Formula; System; Method; Remark; Result
Mo(NH2)Br4* → MoBr4* + NH2* on the Mo/N-terminated β-Mo2N(001) surface; -; harmonic transition-state theory on r2SCAN+rVV10//rev-vdW-DF2; "the same calculation in rev-vdW-DF2 missed its lab check on barriers; may include the slab's own magnetism"; "log10(k_1/s⁻¹), forward step, T = 200 °C 1.4; log10(k_1/s⁻¹), forward step, T = 300 °C 3.4; log10(k_1/s⁻¹), forward step, T = 400 °C 4.8; log10 of the reverse rate coefficient in s⁻¹ per surface site at 300 °C, for unit coverages of the reacting species -1.4"
reaction TiCl4* + SiI3* → TiCl3* + SiClI3* on Si-terminated TiSi(210) (axes b < c < a); -; harmonic transition-state theory on rev-vdW-DF2; "this method missed its lab check on barriers; an adsorbate has partly split; close to its periodic image, so may depend on the cell's size; only an estimate, as no saddle converged"; "base-10 logarithm of the per-site forward rate constant in s⁻¹ at 200 °C and unit coverages -3.9; base-10 logarithm of the per-site forward rate constant in s⁻¹ at 300 °C and unit coverages -1.0; base-10 logarithm of the per-site forward rate constant in s⁻¹ at 400 °C and unit coverages 1.1; log10 of the reverse rate coefficient in s⁻¹ per surface site at 300 °C, for unit coverages of the reacting species 2.9"
the reaction TaHBr4* + H* → TaBr4* + H2* on Al-terminated Al3Ta(110); -; harmonic transition-state theory on r2SCAN+rVV10//rev-vdW-DF2; the same calculation in rev-vdW-DF2 missed its lab check on barriers; "base-10 logarithm of the per-site forward rate constant in s⁻¹ at 200 °C and unit coverages 0.3; base-10 logarithm of the per-site forward rate constant in s⁻¹ at 300 °C and unit coverages 2.6; base-10 logarithm of the per-site forward rate constant in s⁻¹ at 400 °C and unit coverages 4.2; log10 of the reverse rate coefficient in s⁻¹ per surface site at 300 °C, for unit coverages of the reacting species -1.6"
decomposition of the BN adsorbate to B and N adatoms on ruthenium (0001); -; harmonic transition-state theory on rev-vdW-DF2; this method missed its lab check on barriers; "log10(k_1/s⁻¹), forward step, T = 200 °C 1.9; log10(k_1/s⁻¹), forward step, T = 300 °C 3.9; log10(k_1/s⁻¹), forward step, T = 400 °C 5.2; log10 of the reverse rate coefficient in s⁻¹ per surface site at 300 °C, for unit coverages of the reacting species 0.8"
reaction Ir(CH3C(O)CC(CH3)O)(acac)2* → Ir(acac)2* + CH3C(O)CC(CH3)O* on Ir(211); acac: acetylacetonate; harmonic transition-state theory on r2SCAN+rVV10//rev-vdW-DF2; "the same calculation in rev-vdW-DF2 missed its lab check on barriers; the barrier may be too low, as DFT didn't follow the whole path"; "log10(k_1/s⁻¹), forward step, T = 200 °C 10.2; log10(k_1/s⁻¹), forward step, T = 300 °C 10.7; log10(k_1/s⁻¹), forward step, T = 400 °C 11.0; log10 of the reverse rate coefficient in s⁻¹ per surface site at 300 °C, for unit coverages of the reacting species -10.4"
Ti(C6H6)* dissociation to Ti* + C6H6* over Al-terminated Al3Ti(110); -; harmonic transition-state theory on r2SCAN+rVV10//rev-vdW-DF2; "the same calculation in rev-vdW-DF2 missed its lab check on barriers; the saddle has no imaginary mode on a rigid slab"; "log10(k_1/s⁻¹), forward step, T = 200 °C -10.3; log10(k_1/s⁻¹), forward step, T = 300 °C -6.0; log10(k_1/s⁻¹), forward step, T = 400 °C -3.1; log10 of the reverse rate coefficient in s⁻¹ per surface site at 300 °C, for unit coverages of the reacting species 9.2"
the reaction Rh(EtCp)(cod)* + H* → Rh(cod)* + EtCpH* on Rh(111); EtCpH: 1-ethylcyclopentadiene, cod: 1,5-cyclooctadiene; harmonic transition-state theory on r2SCAN+rVV10//rev-vdW-DF2; "the same calculation in rev-vdW-DF2 missed its lab check on barriers; only an estimate, as no saddle converged; the slab's lower magnetic state isn't used; further bonds break past the saddle"; "base-10 logarithm of the per-site forward rate constant in s⁻¹ at 200 °C and unit coverages 2.7; base-10 logarithm of the per-site forward rate constant in s⁻¹ at 300 °C and unit coverages 4.4; base-10 logarithm of the per-site forward rate constant in s⁻¹ at 400 °C and unit coverages 5.6; log10 of the reverse rate coefficient in s⁻¹ per surface site at 300 °C, for unit coverages of the reacting species -8.6"
CH3CCCCH3(ads) → CH3CC(ads) + CH3C(ads) on RuAl(100) with Al termination; -; harmonic transition-state theory on r2SCAN+rVV10//rev-vdW-DF2; "the same calculation in rev-vdW-DF2 missed its lab check on barriers; the saddle has no imaginary mode on a rigid slab"; "log10(k_1/s⁻¹), forward step, T = 200 °C -0.1; log10(k_1/s⁻¹), forward step, T = 300 °C 2.1; log10(k_1/s⁻¹), forward step, T = 400 °C 3.7; log10 of the reverse rate coefficient in s⁻¹ per surface site at 300 °C, for unit coverages of the reacting species 11.9"
surface decomposition of CH3OH* to CH3O* + H* on the Si termination of Mo3Si(110); -; harmonic transition-state theory on rev-vdW-DF2; this method missed its lab check on barriers; "log10(k_1/s⁻¹), forward step, T = 200 °C 6.8; log10(k_1/s⁻¹), forward step, T = 300 °C 7.9; log10(k_1/s⁻¹), forward step, T = 400 °C 8.6; log10 of the reverse rate coefficient in s⁻¹ per surface site at 300 °C, for unit coverages of the reacting species 3.9; log10 γ at 300 °C, γ = reaction probability per gas-surface collision -2.6"
reaction Ni(iPr-dad)* → Ni(CH3CH(CH3)NCHCNCH(CH3)CH3)* + H* on Si-terminated NiSi2(111); iPr-dad: 1,4-diisopropyl-1,4-diazabutadiene; harmonic transition-state theory on rev-vdW-DF2; this method missed its lab check on barriers; "log10(k_1/s⁻¹), forward step, T = 200 °C 3.7; log10(k_1/s⁻¹), forward step, T = 300 °C 5.5; log10(k_1/s⁻¹), forward step, T = 400 °C 6.7; log10 of the reverse rate coefficient in s⁻¹ per surface site at 300 °C, for unit coverages of the reacting species 7.5"
formation of OH* and Cl* from HCl* and O* on the Ni-terminated (100) facet of delta-Ni2Si (axis convention b < a < c); -; harmonic transition-state theory on RPBE//rev-vdW-DF2; -; "base-10 logarithm of the per-site forward rate constant in s⁻¹ at 200 °C and unit coverages 11.1; base-10 logarithm of the per-site forward rate constant in s⁻¹ at 300 °C and unit coverages 11.3; base-10 logarithm of the per-site forward rate constant in s⁻¹ at 400 °C and unit coverages 11.5; log10 of the reverse rate coefficient in s⁻¹ per surface site at 300 °C, for unit coverages of the reacting species 3.9"
the reaction CH3OH* → CH2OH* + H* on Si-terminated CoSi2(111); -; harmonic transition-state theory on optB88-vdW//rev-vdW-DF2; the same calculation in rev-vdW-DF2 missed its lab check on barriers; "log10(k_1/s⁻¹), forward step, T = 200 °C -2.7; log10(k_1/s⁻¹), forward step, T = 300 °C -0.2; log10(k_1/s⁻¹), forward step, T = 400 °C 1.6; log10 of the reverse rate coefficient in s⁻¹ per surface site at 300 °C, for unit coverages of the reacting species 1.0; log10 γ at 300 °C, γ = reaction probability per gas-surface collision -11.8"
surface decomposition of HCHO* to CH2* + O* on the Si termination of TaSi2(10-12); -; harmonic transition-state theory on RPBE//rev-vdW-DF2; the surface itself rearranges; "log10(k_1/s⁻¹), forward step, T = 200 °C 5.2; log10(k_1/s⁻¹), forward step, T = 300 °C 6.6; log10(k_1/s⁻¹), forward step, T = 400 °C 7.6; log10 of the reverse rate coefficient in s⁻¹ per surface site at 300 °C, for unit coverages of the reacting species -4.9; log10 γ at 300 °C, γ = reaction probability per gas-surface collision -1.8"
CH2NH2(ads) → CHNH2(ads) + H(ads) on CoAl(110) with mixed Al/Co termination; -; harmonic transition-state theory on optB88-vdW//rev-vdW-DF2; the same calculation in rev-vdW-DF2 missed its lab check on barriers; "log10(k_1/s⁻¹), forward step, T = 200 °C 11.5; log10(k_1/s⁻¹), forward step, T = 300 °C 11.8; log10(k_1/s⁻¹), forward step, T = 400 °C 12.1; log10 of the reverse rate coefficient in s⁻¹ per surface site at 300 °C, for unit coverages of the reacting species 8.6"
C2H5(ads) → CH3CH(ads) + H(ads) on Al3Sc(111) with mixed Al/Sc termination; -; harmonic transition-state theory on r2SCAN+rVV10//rev-vdW-DF2; the same calculation in rev-vdW-DF2 missed its lab check on barriers; "log10(k_1/s⁻¹), forward step, T = 200 °C 4.4; log10(k_1/s⁻¹), forward step, T = 300 °C 5.9; log10(k_1/s⁻¹), forward step, T = 400 °C 7.0; log10 of the reverse rate coefficient in s⁻¹ per surface site at 300 °C, for unit coverages of the reacting species 1.6"
the reaction Rh(Me-amd)* → Rh* + Me-amd* on Si-terminated MnP-type RhSi(011) (axes b < a < c); Me-amd: N,N'-dimethylacetamidinate; harmonic transition-state theory on r2SCAN+rVV10//rev-vdW-DF2; the same calculation in rev-vdW-DF2 missed its lab check on barriers; "log10(k_1/s⁻¹), forward step, T = 200 °C 4.4; log10(k_1/s⁻¹), forward step, T = 300 °C 5.8; log10(k_1/s⁻¹), forward step, T = 400 °C 6.7; log10 of the reverse rate coefficient in s⁻¹ per surface site at 300 °C, for unit coverages of the reacting species 9.1"